| Formula | Space group | Method | Formation energy [eV per atom] |
|---|---|---|---|
| LiEuGdTe3 | Pnma, #62 | PBE+U | -1.62 |